{"compound": "Ni10Al2SeS3", "space_group": "Amm2", "method": "mBEEF", "remark": "doubtful: it includes the strain energy of another functional's geometry", "Ni5AlSe2–Ni5AlS2 mixing energy (I4/mmm endmembers as reference) [meV per atom]": -1.348}